With HSE06 ΔSCF on r²SCAN geometries, we obtain for an O atom (neighbours Ga at 1.88 Å (which has 4 O), Zn at 1.97 Å (4 O), In at 2.22 Å (6 O), Ga at 2.26 Å (5 O); 3.1 Å from the defect) at an O vacancy holding two H (charge 0; as two H on metals; the missing O was bonded to 2 Ga and 2 Zn; nearest metals Zn at 1.9 Å, Ga at 2.0 Å, Ga at 2.1 Å, Zn at 2.4 Å and Zn at 3.4 Å) in amorphous In-Ga-Zn oxide (In:Ga:Zn = 1:3:2) (remark: not checked against measurements; a learned potential made the glass) a core-level O 1s binding-energy shift (relative to its element's mean in the defect-free film) of -0.04 eV. Calculations on polar orthorhombic (Pca21) ZrO2 with Pr on 6.25% of the cation sites and compensating vacancies on 1.56% of the O sites (stress-free, one quasi-random Zr30Pr2O63 cell, uniform polarization reversal with oxygen crossing the cation planes, through Pbcm) with HSE06 on r²SCAN+rVV10 geometries (remark: not checked against measurements) yield a switching barrier of 153.3 meV per formula unit. With ωB97M-V/SMD//B3LYP-D4, we obtain for the transition state for aqueous cleavage of the Ti-O bond in the Ti(OH)$_3$-OTi(OH)$_3$ cluster model of TiO$_2$ by OH⁻ (no further explicit waters, etchant at 1 mol/L, hydrolysis; at this point: Ti-O breaks) a Ti-O Wiberg bond order (bond to the leaving group) of 0.08, an intrinsic atomic orbital charge on the central Ti of 1.50 e and an intrinsic atomic orbital charge on the leaving O of -0.85 e. Calculations on a manganese dopant on an yttrium site in cubic Y2O3 in Ia-3 (Y site in a shell of 6 O, mean radius 2.28 Å, charge states +2 and +1 with net moments of 4 μB and 3 μB respectively) with HISS (remark: the same atoms are lower as another defect; the host itself traps this carrier about as well; this method missed its lab check) yield a transition level above valence band (+2/+1) of 0.60 eV and a transition level below conduction band (+2/+1) of 5.82 eV. With r²SCAN+rVV10 + harmonic transition-state theory on rescaled rev-vdW-DF2 geometries and vibrations, we obtain for inward migration of atomic hydrogen at the (100) surface of copper (surface-to-subsurface absorption (depth ≤2.15 Å) of the weakest-bound H from a 15.4 nm⁻² layer (9 per cell), most stable site to most stable site, other adatoms kept on the surface, no tunneling correction) (remark: not checked against measurements; a lower minimum on the outer side makes the barrier from there higher; rough, as the saddle is mainly a motion of other atoms; the saddle leads to a state with another adatom moved) a log10 of the rate constant in s⁻¹ (200 °C) of 8.3, a log10 of the rate constant in s⁻¹ (300 °C) of 9.1 and a log10 of the rate constant in s⁻¹ (400 °C) of 9.7. Calculations on a C atom (in C11H20O2; bonded to 4 C; C-C 1.52 to 1.54 Å) of reacted 2,2,6,6-tetramethyl-3,5-heptanedione (enol) (inserted into a surface Si-N bond) on a-Si$_3$N$_4$ with 4.3 NH$_2$/nm² and 4.3 NH/nm² (coverage 0.43 × 10¹⁴ cm⁻²) with PBEsol ΔSCF on r²SCAN+rVV10 geometries (remark: not checked against measurements; one small patch, and a learned potential made the glass; the surface is metastable, as it has a lower form; other products may be lower) yield a core-level C 1s binding-energy shift (relative to C bonded to 4 C in gaseous Hthd, 1.51, 1.53, 1.54 and 1.54 Å from its heavy neighbours) of -1.28 eV. With rev-vdW-DF2, we obtain for the reaction Mo(CH2CHCH2)Cp(CO)2* + O* → Mo(CH2CHCH2)(CO)2* + cyclo[CH(O)CHCHCHCH]* on Mo(111) (remark: this method puts whole depositions too far uphill) a reaction energy (each species adsorbed separately) of 0.43 eV. With GGA-PBEsol, we obtain for Hf randomly substituted for Si in NiSi in No. 62 (Si-site fraction 6%, overall site fraction 3.1/100) (remark: many defects may have changed form on relaxing) a typical distance from Hf to the nearest Hf of 4.37 Å, a typical distance from Hf to the nearest Si of 2.76 Å, a typical distance from Hf to the nearest Ni of 2.45 Å, a typical distance from Si to the nearest Si of 2.65 Å, a typical distance from Si to the nearest Ni of 2.27 Å and a typical distance from Ni to the nearest Ni of 2.60 Å. With HSE06, we obtain for C on As's site with added H near the interface of Al2O3 on As-terminated In0.5Ga0.5As(001) (3.8 Å into the In0.5Ga0.5As from interface 1, the upper As-terminated (001) face of In0.5Ga0.5As against Al2O3) (remark: one site in one model; this method missed its lab check) an isotropic In-115 hyperfine coupling of the atom with the most spin (charge state -1) of 2575.2 MHz. Calculations on Ca on Al's site next to Zr on Al's site in α-Al2O3 in R-3c (in its lowest form at each charge) with DD-r²SCAN (remark: the supercell may bias an open shell's anisotropy; not checked against measurements) yield a slope of the formation energy with tensile biaxial strain in the (001) plane (charge -1, Fermi level at the valence band top) of -930 meV/% and a slope of the formation energy with tensile strain under uniaxial stress along [100] (charge -1, Fermi level at the valence band top) of -328 meV/%. With r²SCAN + one-dimensional multiphonon theory with HSE06 coupling, we obtain for the $\mathrm{Zn_{Si}}$–$\mathrm{C_{i}}$ center in diamond cubic Si in No. 227 (total spin moment of 1 μB in the -1 charge state and 0 μB in the -2 charge state, with a metastable structure in the -1 charge state) (remark: the same atoms are lower as another defect; such values missed their lab check badly, and real capture can be far faster) a direct multiphonon capture cross-section at 300 K (electron capture at charge -1) of 2.2e-17 cm². With r²SCAN, we obtain for an unsupported 3.03-nm-thick nanosheet with (0001) faces, made of TaN in No. 187 (21 atomic layers, Ta-terminated on both sides, T = 300 K, transport along [11$\bar{2}$0], projected onto atomic spheres) (remark: magnetic here, unlike the bulk, perhaps spuriously; functionals differ widely on its moments; another spin state competes) a share of the ballistic conductance (layer 1 from the top, Ta) of 37.9 %, a share of the ballistic conductance (layer 2 from the top, N) of 1.2 %, a share of the ballistic conductance (layer 3 from the top, Ta) of 3.9 %, a share of the ballistic conductance (layer 4 from the top, N) of 0.2 %, a share of the ballistic conductance (layer 5 from the top, Ta) of 2.2 % and a share of the ballistic conductance (layer 6 from the top, N) of 0.2 %. Calculations on the $\mathrm{Si_{Al}}$–$\mathrm{N_{i}}$ center in wurtzite AlN (charge -1, spin 1/2, about C1 symmetry, nucleus: Al with 4 N at 1.86 to 1.90 Å, 4.98 Å from the atom with the most spin) with HSE06 (remark: this charge is never the stable one; the isotropic part lacks core polarization) yield a principal ²⁷Al hyperfine value (smallest in size) of 24.3 MHz, a principal ²⁷Al hyperfine value (middle in size) of 24.3 MHz and a principal ²⁷Al hyperfine value (largest in size) of 27.5 MHz. With DD-PBE0 on HSE06 geometries, we obtain for the $\mathrm{B_{N}}$–$\mathrm{Be_{B}}$ center in h-BN (at the measured lattice, charge 0, spin 1/2, about Cs symmetry, nucleus: Be with 3 N at 1.59 to 1.92 Å, part of the defect, 2.15 Å from the atom with the most spin) an isotropic ⁹Be hyperfine coupling a of -6.40 MHz, an axial ⁹Be hyperfine coupling b (A∥ = a + 2b) of -1.63 MHz and a net spin on the atom (in its Voronoi cell) of 0.088 electrons. With r²SCAN, we obtain for an interfacial N dangling bond backed by two Al and one Ga, with F added, in SiO$_2$ on the polar faces of Al$_{0.25}$Ga$_{0.75}$N (1.0 Å into the Al$_{0.25}$Ga$_{0.75}$N from its (000$\bar{1}$) nitrogen-face interface with SiO$_2$ (interface 2)) (remark: one site in one model; shallow levels aren't counted; a lower structure may be missing; the passivant doesn't stay bonded at the defect; the defect moves or rebonds away from this site) a stable charge with the Fermi level at the VBM of Al0.25Ga0.75N of 0.00 e and a stable charge with the Fermi level at the CBM of Al0.25Ga0.75N of -2 e. Calculations on zinc blende Al$_{0.67}$Sc$_{0.33}$N with As on 8.33% of the anion sites (cell and ions relaxed to zero stress, single Al$_{32}$Sc$_{16}$N$_{44}$As$_4$ SQS cell) with HSE06 on r²SCAN+rVV10 geometries (remark: this method missed its lab check) yield a calculated band gap (counting any defect levels) of 2.17 eV. With r²SCAN, we obtain for the F-43m phase of BP with Se-for-P substitution at 6.25% of the P positions (doping level 2.7×10²¹ cm⁻³) (periodic charge-neutral doping, pristine r2SCAN lattice constants) (remark: the same calculation in HSE06 missed its lab check) a change from spin-orbit coupling in the optical effective mass (undoped host with as many electrons in rigid bands) of 0.0 %. With r²SCAN on HSE06 geometries, we obtain for the $\mathrm{Si_{Hf}}$–$\mathrm{Si_{Hf}}$ center in HfZrO$_4$ in No. 7 (polar orthorhombic phase, Hf and Zr in alternate (001) planes, charge -1, spin 1/2, about C1 symmetry, nucleus: O with 2 Zr at 2.09 to 2.31 Å and 2 Hf at 2.18 to 2.27 Å, 3.91 Å from the atom with the most spin) (remark: this charge is never the stable one; in a test radical the isotropic part was over 25% off the all-electron value) an isotropic ¹⁷O hyperfine coupling a of -6.00 MHz and an axial ¹⁷O hyperfine coupling b (A∥ = a + 2b) of -1.61 MHz. Calculations on the recoil ejection of HfBr from the surface of amorphous HfO$_2$ after 0.8 per nm² O-to-2 Br replacements on the bare surface (HfBr kicked as a unit along the outward surface normal, shared ligands included, bound by 5 Hf-O and 1 Br-Hf bonds, Hf 1.65 Å below the topmost atom, 1.19 nm² supercell, T = 0 K) with r²SCAN molecular dynamics (remark: not checked against measurements; it probably comes clear as an ion, and the cost of making it neutral is counted; it passes close to another atom; a weaker kick sends it skimming sideways, and might free it in the end; a learned potential made the glass; the threshold for a recoil of one of its atoms alone could be quite different) yield a threshold recoil energy (at which the Hf leaves as HfBrO2) of 20.5 eV. Calculations on the reaction Ru(CH2CHCHCH2)(PhEt)* + O* → Ru(CH2CHCHCH2)* + cyclo[C(CH2CH3)CH(O)CHCHCHCH]* on Ru(10-11) (PhEt: ethylbenzene) with harmonic transition-state theory on RPBE//rev-vdW-DF2 (remark: an adsorbate's ring lies on the surface, and has nearly left its metal; a lower path, on which other bonds change too, may exist; further bonds break past the saddle) yield a log10 of the forward rate constant in s⁻¹ (200 °C, per site at unit coverages) of -17.2, a log10 of the forward rate constant in s⁻¹ (300 °C, per site at unit coverages) of -11.7 and a log10 of the forward rate constant in s⁻¹ (400 °C, per site at unit coverages) of -7.8. Calculations on vacancy-assisted Ca migration in Ti in No. 194 (occupying the Ti lattice site, associated with a missing Ti atom) with optB86b-vdW on r²SCAN geometries (remark: not checked against measurements; a structure wasn't relaxed in its final electronic state) yield a migration barrier (in all three dimensions) of 0.88 eV, a top of the highest hop in which the guest moves (above the lowest guest-vacancy pair) of 0.88 eV and a solute-vacancy binding energy (positive if they attract) of 0.65 eV. Calculations on a supported Fe_4 cluster on bare RuO$_2$(110) (adsorbed without reacting with the surface) with GGA-PBEsol (remark: the same calculation in r2SCAN+rVV10 missed its lab check; the slab's magnetism may be an artefact) yield an energy of the heaped or upright form less the flat-lying form of 0.77 eV. With HSE06 on r²SCAN geometries, we obtain for an O atom (bonded to 1 In and 3 Zn; 4.00 Å from the defect) at an O vacancy with one H 4.2 Å away (charge -1; as H on metal; the missing O was bonded to 2 In and 2 Zn; the metals nearest to the vacant site are In at 1.6 Å, Zn at 2.0 Å, Zn at 2.5 Å, In at 3.1 Å and Zn at 3.3 Å) in amorphous indium zinc oxide with an atomic In:Zn ratio of 1:2 (remark: such values missed their lab check; a learned potential made the glass; it may ionize in a larger cell; metals trap two of the electrons, and in HSE06 such forms are almost never as stable as charge +1) a quadrupole coupling C_Q of ¹⁷O of -0.87 MHz. With rev-vdW-DF2//r²SCAN+rVV10, we obtain for the reaction MoO2Cl2 → MoO2Cl* + Cl* (dissociative adsorption) on bare GaN(10$\bar{1}$0) surface (surface cell area 0.99 nm²) (remark: r2SCAN+rVV10 missed its lab check on barriers; a higher saddle may lie on the way; the saddle covers only a later part of the step; the saddle covers only part of the step; the saddle may be that of another motion) a reverse barrier of 0.43 eV. Calculations on the $\mathrm{Sc_{Mg}}$–$\mathrm{V_{Mg}}$ center in B1 MgO (charge +1, spin 1, about C2v symmetry, nucleus: Mg with 6 O at 2.00 to 2.23 Å, 2.23 Å from the atom with the most spin, mean of 2 alike) with DD-PBE0 on HSE06 geometries (remark: HSE06, which gave the structure, may spread the hole too far) yield a quadrupole coupling eQVzz/h of ²⁵Mg of 6.44 MHz and a net spin on the atom (in its Voronoi cell) of 0.009 electrons. Calculations on an O atom (bonded to 2 In and 1 Ga; 3.06 Å from the defect) at an O vacancy holding one H (charge +1; as H on metal; the missing O was bonded to 2 In and 1 Ga; nearest metals Ga at 1.7 Å, In at 2.2 Å, In at 2.3 Å, Ga at 3.0 Å and Zn at 3.1 Å) in amorphous InGaZnO4 of low density (4.75 g/cm³) with HSE06 on r²SCAN geometries (remark: such values missed their lab check; a learned potential made the glass) yield a quadrupole coupling C_Q of ¹⁷O of 5.63 MHz. Calculations on *MoOI$_3$ → *MoI$_3$ + *O on Mo$_5$Si$_3$(110) (Si-terminated) with RPBE//rev-vdW-DF2 yield an activation barrier from the adsorbed reactant of 0.21 eV. With r²SCAN, we obtain for a Si vacancy near the interface of HfO2/SiO2 on Si(110) (6.5 Å into the Si from interface 4, the lower (110) face of Si against SiO2, at a site bonded to 4 Si, Fermi level at the VBM of Si, against Si) (remark: one site in one model; a nearby site is lower; a lower state of another sort isn't counted; not checked against measurements) a formation energy (charge +2) of 4.32 eV, a formation energy (charge +1) of 4.01 eV, a formation energy (charge -1) of 4.40 eV and a formation energy (charge -2) of 5.08 eV. Calculations on Cl on C's site in 4H-SiC in P63mc (4H polytype, hexagonal (h) C site, charge -1) with r²SCAN yield a displacement of Cl from the lattice site of 0.01 Å. Calculations on a C atom (in C3H8AlO2; bonded to H, O and 2 C) of the adsorbed product of the step O-AlMe(OiPr)* + H2O → O-Al(OH)(OiPr)* + CH4 (earlier: AlMe2(OiPr) monomer binds at O-H and loses Me as CH4) on (0001) face of hexagonal-phase La$_2$O$_3$ after hydroxylation, with OH at an areal density of 10.0 nm⁻² (coverage 0.83 × 10¹⁴ cm⁻²) with r²SCAN ΔSCF on r²SCAN+rVV10 geometries (remark: not checked against measurements; one of several forms of this termination; the surface is metastable, as it has a lower form; the product may have lower forms) yield an initial-state part of the C 1s shift (relative to C bonded to H, O and 2 C in gaseous AlMe2(OiPr)) of -0.47 eV. Calculations on the reaction N2H4* → NH2NH* + H* on Ir(211) precovered with 1.6 hfac per nm² (1.82 nm² cell, hfac: hexafluoroacetylacetonate) with optB88-vdW//rev-vdW-DF2 (remark: not checked against measurements) yield a reaction energy (each species adsorbed separately) of 0.04 eV. Calculations on Al-doped MgZnO$_2$ (Pmc2₁), 12.5% Al_Mg, 2.6×10²¹ cm⁻³ (periodically doped ordered alloy, neutral impurities, r2SCAN cell parameters from before doping, excluding SOC) with TASK on r²SCAN geometries (remark: not checked against measurements) yield a band velocity relative to the undoped band's (corrected for the array's band folding, at the Fermi surface) of 1.01, a spectral weight kept by the unfolded band (at the Fermi surface) of 98 %, a share of the band on Al (at the Fermi surface) of 1.5 % and a share of the band on the replaced atom before doping (at the Fermi surface) of 0.8 %.